| crystal | system | theory | remark | result |
|---|---|---|---|---|
| a-InGaZnO$_4$ at a low density of 5.53 g/cm³ | O atom (bonded to 2 In and 2 Zn; 3.42 Å from the defect) at an O vacancy holding two H (charge 0; as two H on metals; the missing O was bonded to 3 In and 1 Ga; nearest metals Ga at 1.9 Å, In at 2.3 Å, In at 2.4 Å, In at 2.8 Å and In at 3.6 Å) | r²SCAN | such values missed their lab check; a learned potential made the glass; includes a lasting rearrangement of the glass | ¹⁷O NMR quadrupolar coupling parameter C_Q 2.66 MHz; quadrupolar asymmetry parameter η$_Q$ 0.80 |
| amorphous multicomponent oxide with In, Ga and Zn cations in a mole ratio of 1:2:1 | O atom (bonded to 2 Ga and 1 Zn; 3.17 Å from the defect) at interstitial H (charge +1; as a hydroxyl; nearest metals In at 2.5 Å, Ga at 2.5 Å, In at 2.6 Å, Ga at 3.0 Å and Ga at 3.0 Å) | r²SCAN | such values missed their lab check; a learned potential made the glass; includes a lasting rearrangement of the glass | ¹⁷O NMR quadrupolar coupling parameter C_Q 6.27 MHz; quadrupolar asymmetry parameter η$_Q$ 0.42 |
| amorphous indium gallium oxide with an atomic In:Ga ratio of 3:1 | O atom (bonded to 2 In and 1 Ga; 1.50 Å from the defect) at interstitial H (charge +1; as a hydroxyl; nearest metals Ga at 2.4 Å, In at 2.5 Å, Ga at 2.5 Å, In at 2.5 Å and In at 2.6 Å) | r²SCAN | such values missed their lab check; a learned potential made the glass; the structure isn't a minimum in HSE06 | ¹⁷O NMR quadrupolar coupling parameter C_Q 3.21 MHz; quadrupolar asymmetry parameter η$_Q$ 0.48 |
| amorphous In-Ga-Zn oxide (In:Ga:Zn = 1:4:1) | O atom (bonded to 1 In, 2 Ga and 1 Zn; 3.00 Å from the defect) at an O vacancy (charge 0; the missing O was bonded to 1 In and 2 Ga; nearest metals Ga at 1.6 Å, Ga at 1.7 Å, In at 2.0 Å, Ga at 3.0 Å and Ga at 3.3 Å) | HSE06 on r2SCAN geometries | such values missed their lab check; a learned potential made the glass | ¹⁷O NMR quadrupolar coupling parameter C_Q -3.39 MHz |
| amorphous multicomponent oxide with In, Ga and Zn cations in a mole ratio of 3:1:1 | O atom (bonded to 2 In, 1 Ga and 1 Zn; 3.30 Å from the defect) at interstitial H (charge +1; as a hydroxyl; nearest metals Zn at 2.5 Å, In at 2.7 Å, Zn at 2.7 Å, In at 2.8 Å and Zn at 2.8 Å) | LAK on r2SCAN geometries | such values missed their lab check; a learned potential made the glass | ¹⁷O NMR quadrupolar coupling parameter C_Q -1.49 MHz |
| amorphous In-Ga oxide (In:Ga = 1:1) | O atom (bonded to 1 In and 2 Ga; 3.19 Å from the defect) at an O vacancy holding one H (charge -1; as H on metal; the missing O was bonded to 2 In and 1 Ga; nearest metals Ga at 1.7 Å, In at 2.3 Å, In at 2.4 Å, Ga at 3.1 Å and In at 3.2 Å) | HSE06 on r2SCAN geometries | such values missed their lab check; a learned potential made the glass; metals trap two of the electrons, and in HSE06 such forms are almost never as stable as charge +1 | ¹⁷O NMR quadrupolar coupling parameter C_Q 4.51 MHz |
| amorphous multicomponent oxide with In, Ga and Zn cations in a mole ratio of 2:3:1 | O atom (bonded to 1 In and 2 Ga; 2.60 Å from the defect) at interstitial H (charge -1; as H on metal; nearest metals Ga at 1.6 Å, In at 2.2 Å, Ga at 3.0 Å, Zn at 3.0 Å and Ga at 3.3 Å) | LAK on r2SCAN geometries | such values missed their lab check; a learned potential made the glass; usually not the lowest form at this charge; includes a lasting rearrangement of the glass | ¹⁷O NMR quadrupolar coupling parameter C_Q 5.25 MHz |
| amorphous In-Ga-Zn oxide (In:Ga:Zn = 3:2:1) | O atom (bonded to 2 In and 1 Ga; 2.52 Å from the defect) at an O vacancy holding one H (charge -1; as H on metal; the missing O was bonded to 3 In and 1 Ga; nearest metals Ga at 1.6 Å, In at 1.7 Å, In at 2.3 Å, In at 2.5 Å and Ga at 3.7 Å) | HSE06 on r2SCAN geometries | such values missed their lab check; a learned potential made the glass; it may ionize in a larger cell; metals trap two of the electrons, and in HSE06 such forms are almost never as stable as charge +1 | ¹⁷O NMR quadrupolar coupling parameter C_Q 5.64 MHz |
| amorphous indium zinc oxide with an atomic In:Zn ratio of 2:1 | O atom (bonded to 3 In at 2.09 to 2.13 Å), quenched structure 1, no defects | LAK on r2SCAN geometries | such values missed their lab check; a learned potential made the glass | ¹⁷O NMR quadrupolar coupling parameter C_Q 3.46 MHz |
| amorphous multicomponent oxide with In, Ga and Zn cations in a mole ratio of 4:2:3 | O atom (bonded to 2 In, 1 Ga and 1 Zn; to 2 In and 1 Ga without the defect; 3.63 Å from the defect) at interstitial H (charge -1; as a hydroxyl; nearest metals In at 2.6 Å, In at 2.7 Å, In at 3.0 Å, Zn at 3.0 Å and In at 3.2 Å) | HSE06 on r2SCAN geometries | such values missed their lab check; a learned potential made the glass; metals trap two of the electrons, and in HSE06 such forms are almost never as stable as charge +1 | ¹⁷O NMR quadrupolar coupling parameter C_Q 1.53 MHz |
| amorphous multicomponent oxide with In, Ga and Zn cations in a mole ratio of 2:2:1 | O atom (bonded to 2 Ga and 2 Zn; 2.46 Å from the defect) at interstitial H (charge +1; as a hydroxyl; nearest metals Ga at 2.2 Å, Ga at 2.5 Å, Ga at 2.7 Å, In at 2.8 Å and Ga at 3.3 Å) | HSE06 on r2SCAN geometries | such values missed their lab check; a learned potential made the glass | ¹⁷O NMR quadrupolar coupling parameter C_Q -2.95 MHz |
| amorphous gallium zinc oxide with an atomic Ga:Zn ratio of 1:1 | O atom (bonded to 3 Ga at 1.83 to 2.00 Å), quenched structure 1, no defects | LAK on r2SCAN geometries | such values missed their lab check; a learned potential made the glass | ¹⁷O NMR quadrupolar coupling parameter C_Q 5.38 MHz |
| amorphous multicomponent oxide with In, Ga and Zn cations in a mole ratio of 4:1:1 | O atom (bonded to 2 In and 1 Ga at 1.82 to 2.08 Å), quenched structure 2, no defects | r2SCAN with semicore states | such values missed their lab check; a learned potential made the glass | ¹⁷O NMR quadrupolar coupling parameter C_Q 3.83 MHz |
| amorphous multicomponent oxide with In, Ga and Zn cations in a mole ratio of 1:1:2 | O atom (bonded to 1 In and 3 Zn; 3.20 Å from the defect) at interstitial H (charge -1; as a hydroxyl; nearest metals Zn at 2.5 Å, Zn at 2.6 Å, Ga at 2.9 Å, In at 3.4 Å and Ga at 3.5 Å) | r²SCAN | such values missed their lab check; a learned potential made the glass; metals trap two of the electrons, and in HSE06 such forms are almost never as stable as charge +1 | ¹⁷O NMR quadrupolar coupling parameter C_Q -2.74 MHz; quadrupolar asymmetry parameter η$_Q$ 0.72 |
| amorphous multicomponent oxide with In, Ga and Zn cations in a mole ratio of 2:1:2 | O atom (bonded to 1 Ga and 3 Zn at 1.81 to 2.07 Å), quenched structure 1, no defects | HSE06 on r2SCAN geometries | such values missed their lab check; a learned potential made the glass | ¹⁷O NMR quadrupolar coupling parameter C_Q 2.69 MHz |
| In$_2$O$_3$ with an amorphous structure | O atom (bonded to 4 In at 2.08 to 2.21 Å), quenched structure 2, no defects | HSE06 on r2SCAN geometries | such values missed their lab check; a learned potential made the glass | ¹⁷O NMR quadrupolar coupling parameter C_Q 3.16 MHz |
| amorphous Ga2O3 | O atom (neighbours Ga at 1.90 Å (which has 4 O), Ga at 1.91 Å (4 O), Ga at 1.96 Å (5 O); 2.48 Å from the defect) at an O vacancy (charge +2; the missing O was bonded to 3 Ga; nearest metals Ga at 2.3 Å, Ga at 2.4 Å, Ga at 2.7 Å, Ga at 3.0 Å and Ga at 3.3 Å) | LAK on r2SCAN geometries | such values missed their lab check; a learned potential made the glass | ¹⁷O NMR quadrupolar coupling parameter C_Q 7.37 MHz; quadrupolar asymmetry parameter η$_Q$ 0.18 |
| amorphous multicomponent oxide with In, Ga and Zn cations in a mole ratio of 3:1:2 | O atom (bonded to 3 In; 2.10 Å from the defect) at an O vacancy (charge +2; the missing O was bonded to 3 In and 1 Zn; nearest metals In at 2.4 Å, In at 2.4 Å, In at 2.4 Å, Zn at 2.9 Å and In at 3.2 Å) | LAK on r2SCAN geometries | such values missed their lab check; a learned potential made the glass | ¹⁷O NMR quadrupolar coupling parameter C_Q 3.62 MHz |
| amorphous multicomponent oxide with In, Ga and Zn cations in a mole ratio of 10:1:1 | O atom (bonded to 3 In; 3.44 Å from the defect) at interstitial H (charge +1; as a hydroxyl; nearest metals Ga at 2.4 Å, In at 2.6 Å, In at 2.9 Å, In at 3.1 Å and In at 3.3 Å) | r²SCAN | such values missed their lab check; a learned potential made the glass; includes a lasting rearrangement of the glass | ¹⁷O NMR quadrupolar coupling parameter C_Q 5.33 MHz; quadrupolar asymmetry parameter η$_Q$ 0.26 |
| amorphous multicomponent oxide with In, Ga and Zn cations in a mole ratio of 2:1:1 | O atom (bonded to 3 In; 2.82 Å from the defect) at an O vacancy holding one H (charge -1; as H on metal; the missing O was bonded to 3 In and 1 Zn; nearest metals In at 2.0 Å, In at 2.1 Å, Zn at 2.3 Å, In at 2.5 Å and Zn at 3.3 Å) | HSE06 on r2SCAN geometries | such values missed their lab check; a learned potential made the glass; it may ionize in a larger cell; metals trap two of the electrons, and in HSE06 such forms are almost never as stable as charge +1; includes a lasting rearrangement of the glass | ¹⁷O NMR quadrupolar coupling parameter C_Q 5.66 MHz |
| amorphous indium zinc oxide with an atomic In:Zn ratio of 1:1 | O atom (bonded to 3 In and 1 Zn; 3.87 Å from the defect) at interstitial H (charge -1; as a hydroxyl; nearest metals Zn at 2.4 Å, Zn at 2.4 Å, Zn at 2.5 Å, In at 2.7 Å and In at 3.0 Å) | r²SCAN | such values missed their lab check; a learned potential made the glass; it may ionize in a larger cell; metals trap two of the electrons, and in HSE06 such forms are almost never as stable as charge +1 | ¹⁷O NMR quadrupolar coupling parameter C_Q 3.08 MHz; quadrupolar asymmetry parameter η$_Q$ 0.58 |